the surface reaction WCl₅(ads) + SiH₃(ads) → WCl₄(ads) + SiH₃Cl(ads) on Si-terminated tetragonal WSi₂(112) was studied in harmonic transition-state theory on r²SCAN+rVV10//rev-vdW-DF2 (remark: the same calculation in rev-vdW-DF2 missed its lab check on barriers; the saddle is mainly another motion than the bond's breaking; a reactant or product has no intact minimum; further bonds break past the saddle), where its log10 of the forward rate constant in site⁻¹ s⁻¹ at 200 °C and unit coverages equals 8.2, its log10 of the forward rate constant in site⁻¹ s⁻¹ at 300 °C and unit coverages equals 8.7 and its log10 of the forward rate constant in site⁻¹ s⁻¹ at 400 °C and unit coverages equals 9.0. the second intermediate in the cleavage of the Si–N bond of the SiCN cluster model Si(NH₂)₃-NHSi(CH₃)₃ by OH⁻ in aqueous solution (3 further explicit waters, etchant at 1 mol/L, associative path; at this point: adduct) was studied in B3LYP-D4/C-PCM, where its Si–N(leaving group) distance equals 2.140 Å, its length of the new Si-O bond equals 1.756 Å and its ∠(new ligand–central atom–leaving group) equals 179 deg. Within optB88-vdW//rev-vdW-DF2, the surface reaction Al(CH₃CH(CH₂)CH₃)(C5H5)* → Al(CH₃CH(CH₂)CH₃)* + C5H5* on CoAl(110) (Al/Co termination) (remark: this method puts whole depositions too far uphill; the program warned about an electronic state) is found to have a Δ_rE for separately adsorbed species of 0.13 eV. A Si atom (in H3NSi3; bonded to H and N, and to 2 Ir of the surface; one of 2 alike) of reacted trisilylamine (split into H3NSi3 (on Ir) and 6 × H (on Ir)) on clean Ir(111) surface (adsorbed at a surface density of 0.98 × 10¹⁴ per cm²) was studied in r²SCAN on r²SCAN+rVV10 geometries (remark: other products may be lower), where its ground-state Bader charge of Si equals 2.31 e, its QTAIM charge of Si in the presence of the core hole, including the hole's charge equals 1.18 e and its Bader electrons gained by the adsorbate upon core-hole creation (overestimates the charge transfer) equals 1.76. gaseous ScOCl⁺ (doublet, cation of: chlorooxoscandium) was studied in ωB97X-D3(BJ), where its Sc–O interatomic distance equals 1.842 Å, its Sc–Cl interatomic distance equals 2.182 Å and its Cl–Sc–O angle equals 109 deg. The initial uptake of WF6 with no inhibitor on adsorbate-free TiN(100) paired with non-crystalline Al₂O₃ bearing 7.2 OH per square nanometre (at 10 Pa precursor) was studied in transition-state theory on rev-vdW-DF2//r²SCAN+rVV10 (no better than guessing on published processes) (remark: this method missed its lab check on sticking probabilities; first steps on ideal surfaces, not a film's selectivity; one patch of a glass that a learned potential made; the limits are for a further step that takes 1 s or no time; the slab has a lower form; this approach missed its lab check on selectivity; uptake on Al2O3 may be too high; uptake on TiN(100) may be too high), where its lower bound on log₁₀(r_TiN(100)/r_Al₂O₃) at 250 °C equals 0.0, its lower bound on log₁₀(r_TiN(100)/r_Al₂O₃) at 400 °C equals 0.0, its lower bound on log₁₀(r_TiN(100)/r_Al₂O₃) at 550 °C equals 0.1, its upper end of the estimated range of log10 of the TiN(100)-to-Al₂O₃ uptake rate ratio at 250 °C equals 1.1, its upper end of the estimated range of log10 of the TiN(100)-to-Al₂O₃ uptake rate ratio at 400 °C equals 1.8 and its upper end of the estimated range of log10 of the TiN(100)-to-Al₂O₃ uptake rate ratio at 550 °C equals 2.3. solid-phase W(C₂H₄)₂(CO)₄ (molecular crystal, space group Aea2, 2 formula units per primitive cell) was studied in rev-vdW-DF2, where its mean bond length ⟨d(W–C)⟩ equals 2.186 Å, its closest intermolecular C···H contact equals 2.64 Å, its closest intermolecular O···H contact equals 2.48 Å, its closest approach of hydrogen atoms in different molecules equals 2.18 Å and its closest intermolecular W···O contact equals 4.35 Å. Fe on Ti's site in anatase TiO2 (space group I41/amd) (in its lowest form at each charge) was studied in HSE06 (remark: not checked against measurements), where its trap level E_t − E_v (0/-) equals 1.13 eV, its linear pressure coefficient of ε(0/-1) − E_VBM equals 19 meV/GPa and its pressure coefficient of the energy separation from the (0/-1) level up to the CBM equals -20 meV/GPa. Within LAK on r²SCAN geometries, an H atom (of a hydroxyl; nearest O at 0.969 and 2.14 Å; its O has Ga at 1.98 Å (which has 5 O), In at 2.20 Å (6 O), Zn at 2.30 Å (5 O)) at interstitial H (charge +1; as a hydroxyl; nearest metals Zn at 2.5 Å, Ga at 2.5 Å, In at 2.6 Å, Zn at 2.6 Å and In at 2.9 Å) in a-InGaZnO₄ (remark: such values missed their lab check, which had only other elements; a learned potential made the glass; includes a lasting rearrangement of the glass) is found to have a ²H quadrupole coupling constant C_Q of 0.288 MHz and an asymmetry parameter η of the electric field gradient tensor of 0.03. The reaction SiMe3(NMe2) → C5H14NSi* + H* (by C-H scission, on the surface's metal atoms; SiMe3(NMe2) = (dimethylamino)trimethylsilane) on Cu(100), with half a layer of Cl in fourfold hollows (c(2×2)) (in-plane cell area 1.01 nm²) was studied in RPBE//r²SCAN+rVV10 (remark: not checked against measurements), where its reaction energy with the products still adsorbed, referenced to the separated reactants equals 1.32 eV. a stack of α-In2Se3-type In2S3 (fourfold side down), α-In2Se3-type In2S3 (fourfold side up) and α-In2Se3-type In2S3 (fourfold side up) (bottom to top) in AbBcA BaCcB CbAaC stacking (stacking listed bottom to top, anions in uppercase) was studied in LDA (remark: not checked against measurements; rough, as the gap is nearly or fully closed), where its vertical distance between the adjacent surface atomic planes of layers 1 and 2, counted from the bottom equals 2.742 Å and its vertical distance between the adjacent surface atomic planes of layers 2 and 3, counted from the bottom equals 2.850 Å. Within r²SCAN+rVV10, an unsupported 8-cation-layer (101) slab cleaved from ferroelectric o-Hf₀.₅Zr₀.₅O₂ (Pca21) (polar c axis, alternating Hf/Zr planes, 1 × (F⁻ added to the positive face, O → F on the negative face) per 37 Å² surface cell) (remark: not checked against measurements) is found to have a cation-plane spacing d(7–8), numbered inwards from the face at the positive end of the polarisation of 1.653 Å. The etch step (*O)2SiF2 + HF(g) + HF(g) → (*O)SiF3 + *OH + HF(g) (HF breaking the Si-O back bond, with a second HF as the proton's relay) on amorphous SiO2 with 4.1 OH per nm² (at a site where one Si atom starts bonded to F at 1.58, F at 1.58, O at 1.59, O at 1.61 Å, 1.45 nm² cell) was studied in r²SCAN+rVV10 (remark: not checked against measurements; a better way to the gas may need less; one patch of a glass that a learned potential made; one site of one small amorphous model; the reference surface relaxed to a lower form; the surface is metastable, as it has a lower form), where its product desorption energy equals 0.74 eV. The reaction Ge2H6(g) + H* → GeH3* + GeH4(g) (exchange with a surface group; the molecule's Ge atom gives one of its own H atoms to the leaving group, and takes the surface's) at a surface Ge atom next to Ge on H/Si(001)-(2×1) (in-plane supercell area 2.36 nm²) was studied in r²SCAN+rVV10, where its bond distance of the new Ge-Ge bond in the product state equals 2.42 Å and its formed Ge-H bond length in the final state (FS) equals 1.53 Å. The reaction Sr* + 2 F* → Sr vacancy + SrF2(g) at a top Sr atom (originally bonded to 7 F) on (111)-oriented SrF₂ surface (1.29 nm² slab cell) was studied in HSE06-D3(BJ)//r²SCAN+rVV10 (remark: not checked against measurements), where its ΔE_des of the etch product equals 6.65 eV. A C atom (in C13H17HfO; bonded to 3 C and Hf; one of 2 alike) of the adsorbed product of the step Si-H* + Hf(MeCp)2Me(OMe) → Si-Hf(MeCp)2(OMe)* + CH4 on Si(100)-(2×1), with one H on each dimer atom (coverage 0.85 per nm²) was studied in PBEsol ΔSCF on r²SCAN+rVV10 geometries (remark: its lab check passed, but had no case like this; the product may have lower forms), where its C 1s core-electron binding energy (CEBE) from the adsorbate-free substrate's vacuum level on a scale anchored to one measured line equals 289.79 eV.